Task: estimate the optB86b-vdW result for a lutetium atom occupying a silver lattice site (Lu<sub>Ag</sub>) in chalcopyrite AgAlSe<sub>2</sub> (space group #122) (1 in 8).
Answer: calculated largest eigenvalue gap in the neighborhood of the Fermi level 1.149 eV and calculated electronic gap between occupied and empty levels 0.000 eV
Experiment gives undoped AgAlSe2 (chalcopyrite, I-42d) a band gap of 2.55 eV.

Task: estimate the r2SCAN+D3(BJ) result for neutral interstitial bromine (Br<sub>i</sub>) in trigonal La<sub>2</sub>GeBr<sub>2</sub> (space group #164) (35-atom cell).
Answer: maximum change in position of a host atom 0.567 Å

Task: estimate the hybrid DFT (HSE06) result for a silver atom occupying a magnesium lattice site (Ag<sub>Mg</sub>) in monoclinic MgAu<sub>2</sub>F<sub>8</sub> (space group #14) (1 in 4).
Answer: calculated electronic gap between occupied and empty levels 2.234 eV, net spin magnetic moment per cell 1 μB and maximum site-projected spin moment 0.663 μB

Q: What does DFT (r2SCAN) give for Ba4ZnO (space group Cmcm)?
A: The average volume per atom is 44.8 Å^3/atom.

Task: estimate the vdW-DF3-opt2 result for LT-TiPtGe.
Answer: Voigt–Reuss–Hill shear modulus 59.85 GPa, E<sub>VRH</sub> 159.6 GPa, elastic stiffness coefficient c<sub>11</sub> 210.7 GPa, elastic stiffness coefficient c<sub>12</sub> 134.3 GPa, elastic stiffness coefficient c<sub>44</sub> 80.90 GPa and Poisson's ratio from the Hill-averaged bulk and shear moduli 0.334

Task: estimate the DFT-PBEsol result for triclinic Cu<sub>3</sub>AgGe<sub>2</sub>S<sub>6</sub> (space group #1).
Answer: ΔH<sub>f</sub> -0.33 eV per atom

Task: estimate the DFT (r2SCAN) result for Ta substituting for W (next to 9 Al and 3 Cu) in W2AgCuAl8 (space group P312) (1 in 6).
Answer: substitutional energy -0.25 eV

Q: What does HSEsol give for the (10-10) trigonal Ca<sub>2</sub>CdO<sub>3</sub> surface (space group #164) (5.9 Å film)?
A: The calculated energy gap is 2.79 eV.